Simulation summary

Formula; Space group; System; Theory; Remark; Result
BaSrRh₂Co₂As₄; C222; -; r²SCAN+rVV10; -; electronic DOS in a window of about ±0.4 eV centered on the Fermi energy 0.696 states/eV per atom
Zr4SeS; C2/m; -; HSE06; -; "electronic DOS in a window of about ±0.4 eV centered on the Fermi energy 0.392 states/eV per atom; Zr₂S–Zr₂Se mixing energy (P63/mmc endmembers as reference) 10.62 meV atom⁻¹"
Pt₃STe₅; R3; -; r2SCAN; -; electronic DOS in a window of about ±0.4 eV centered on the Fermi energy 0.347 states/eV per atom
Mg₃Al₃Sb₃SO₂; Cm; on the lattice of Cd3Al3Sb3SO2; PBEsol; -; electronic DOS in a window of about ±0.4 eV centered on the Fermi energy 0.076 states/eV per atom
LaSnSiSb; Pmmm; -; PBEsol; doubtful; electronic DOS in a window of about ±0.4 eV centered on the Fermi energy 0.587 states/eV per atom
Ru₄NiRh₃P₄; P4̄3m; -; BEEF-vdW; doubtful; electronic DOS in a window of about ±0.4 eV centered on the Fermi energy 0.769 states/eV per atom
Z-phase TaCrN; -; -; LDA; doubtful; electronic DOS in a window of about ±0.4 eV centered on the Fermi energy 0.338 states/eV per atom
Ba₅CaGa₂O₂; I4/mmm; -; AM05; -; electronic DOS in a window of about ±0.4 eV centered on the Fermi energy 0.693 states/eV per atom
WTiMo₂Te₈; Pmm2; at 0.5 GPa; r²SCAN+rVV10; -; electronic DOS in a window of about ±0.4 eV centered on the Fermi energy 0.429 states/eV per atom
OsHI6; C2/m; at 2 GPa; r²SCAN-L; -; electronic DOS in a window of about ±0.4 eV centered on the Fermi energy 0.926 states/eV per atom
BaSrLa₂Au₈; Immm; -; HSE06; doubtful: the cells may differ in a second way, such as a distortion that only some of them made, so their differences needn't come from the stated change; electronic DOS in a window of about ±0.4 eV centered on the Fermi energy 0.479 states/eV per atom
LuScIn₄S₈; C2/m; -; optB88-vdW; -; electronic DOS in a window of about ±0.4 eV centered on the Fermi energy 0.393 states/eV per atom
Zn₃Pt₆CoNi₂; C2/m; -; GAM; -; "electronic DOS in a window of about ±0.4 eV centered on the Fermi energy 0.880 states/eV per atom; spin polarization near the Fermi level -60.24 %; largest local magnetic moment (spin contribution) 2.163 μ_B"
SrPdAu₄; Amm2; -; r2SCAN; -; electronic DOS in a window of about ±0.4 eV centered on the Fermi energy 0.265 states/eV per atom
Co₂NbSi₂; Fmmm; -; HISS; -; "electronic DOS in a window of about ±0.4 eV centered on the Fermi energy 0.287 states/eV per atom; maximum zone-centre phonon frequency ω_max of the modelled cell 572.8 cm-1"
TiRhAg2Al8; P422; -; HSE06; -; electronic DOS in a window of about ±0.4 eV centered on the Fermi energy 0.349 states/eV per atom